Calculated properties

SrTiGeO5 (P21/c), neutral O vacancy (site 4 of 5), 32-atom cell
functional: DFT-r2SCAN
total spin magnetic moment of the cell: 2 μB
maximum local spin moment: 0.395 μB

α-AlF3 (R-3c), neutral Al interstitial, 32-atom cell, F-rich
functional: DFT-PBEsol
formation energy: 20.9 eV

CaMnBi2 (P4/nmm), (100) surface, 4.6 Å film
functional: DFT-PBE
remark: not the ground state
surface energy γ: 0.4 J m⁻²

rhombohedral indium(III) oxide(0001) surface, 12.1 Å thick layer
functional: DFT-PBE
remark: doubtful: it includes the strain energy of another functional's geometry
surface energy γ: 1.1 J m⁻²

Fe3Sn intermetallic (Fm-3m, #225), (110) slab, 6.3 Å thick layer
functional: DFT (LDA)
work function φ: 4.6 eV

Na2S (Fm-3m), (110) surface, 20.3 Å film
functional: DFT (LDA)
IP: 4.8 eV

nickel disilicide (NiSi2), (111) slab, ~9 Å thick
functional: DFT-r2SCAN
electronic density of states near the Fermi level (within about 0.2 eV): 0.269 states/eV per atom

In2Ga2Se3Te (P3m1), neutral Se vacancy (site 2 of 3), under -3% of biaxial strain in the (0001) plane (on the ordered crystal's own axes), 32-atom cell
functional: PBE+D3(BJ)
theoretical HOMO-LUMO gap: 0.000 eV